First-principles data

formula & space group & system & theory & remark & result \\
\hline
ScHf$_2$Rh$_4$Zn & No. 166 & - & MACE-MPA-0 (machine-learned potential) & without LO-TO splitting & highest Γ-point phonon frequency 249 cm^-1 \\
Nb3VN4 & P3m1 & (11-20) surface, 7.8 Å film & r2SCAN+SOC & - & WF 3.81 eV \\
SnGe4Si & I-4m2 & (100) surface, 8.2 Å film, hydrogen-capped & HSEsol & - & EA 3.24 eV \\
AgInSeTe & Cc & (010) surface, 4.4 Å film & WC & - & ionisation energy 5.55 eV \\